Calculated properties

Calculations on monoclinic ordered Ga₀.₂₅Al₀.₇₅N (space group C2/m) with HSE06+BSE yield a BSE refractive index at 589 nm of 2.394.

With HSE06+BSE, we obtain for rhombohedral BiAlO₃ (space group R-3c) a BSE refractive index at 589 nm of 2.748.

Calculations on tetragonal MgZn₂SSe₂ (space group I-4m2) with HSE06+BSE yield a BSE refractive index at 589 nm of 2.646.

With HSE06+BSE, we obtain for Rb2CdF2I2 (space group I4/mmm) (-1.5% biaxial strain in the (001) plane, other dimensions held) a BSE refractive index at 589 nm of 1.996.